First-principles data

- brownmillerite Fe₂Sr₂O₅ (Ima2, orthorhombic): r²SCAN+U largest atomic moment 3.89 μB, magnetisation 0.00 T, lead of parallel spins over the best other order -238.4 meV per magnetic atom; vs measured: Fe2Sr2O5 (Pnma): ordered moment 4.5 μB (for Fe, 77 K)
- V₂TiO₆ (Pmn2₁, orthorhombic): r²SCAN+U largest atomic moment 0.83 μB, magnetisation 0.26 T, lead of parallel spins over the best other order 2 meV per magnetic atom
- TaAg₂XeF₁₁ (P1, triclinic): r²SCAN+rVV10 largest atomic moment 0.50 μB, magnetisation 0.00 T, lead of parallel spins over the best other order -29 meV per magnetic atom
- CoIrO3 (R3c): r²SCAN+U largest atomic moment 2.57 μB, magnetisation 0.89 T, size of the spin polarisation at Fermi level 51 %, lead of parallel spins over the best other order 6 meV per magnetic atom
- Lu2Fe4GeSiC2 (Pmma): r2SCAN meta-GGA largest atomic moment 1.85 μB, magnetisation 0.00 T, size of the spin polarisation at Fermi level 0.00 %, lead of parallel spins over the best other order -131 meV per magnetic atom
- Zr₃O₇ (Pc, monoclinic): r²SCAN+rVV10 largest atomic moment 0.55 μB, magnetisation 0.00 T, lead of parallel spins over the best other order -42 meV per magnetic atom
- Tc₂VO₆ (P4₂/mnm, tetragonal): r²SCAN+U (remark: the magnetic order is undecided) largest atomic moment 1.52 μB, magnetisation 0.00 T, lead of parallel spins over the best other order -56 meV per magnetic atom
- Co₃O₅Te (P1̄, triclinic): r²SCAN+U+rVV10 largest atomic moment 2.61 μB, lead of parallel spins over the best other order -39 meV per magnetic atom
- Y₂Eu₂Se₅ (C2/m, monoclinic): r2SCAN meta-GGA (remark: the magnetic order is undecided) largest atomic moment 6.84 μB, magnetisation 0.61 T, size of the spin polarisation at Fermi level 98 %, lead of parallel spins over the best other order 0.0 meV per magnetic atom
- MnAg₂BaO₆ (P1̄, triclinic): r2SCAN meta-GGA largest atomic moment 2.50 μB, magnetisation 0.00 T, lead of parallel spins over the best other order -3 meV per magnetic atom
- CoFe₃N (Pm3̄m, cubic): r2SCAN meta-GGA largest atomic moment 2.54 μB, magnetisation 2.16 T, size of the spin polarisation at Fermi level 83 %, lead of parallel spins over the best other order 94 meV per magnetic atom
- Fe₂Zn₃SiS₈ (Pc, monoclinic): r2SCAN meta-GGA largest atomic moment 3.41 μB, magnetisation 0.00 T, lead of parallel spins over the best other order -488 meV per magnetic atom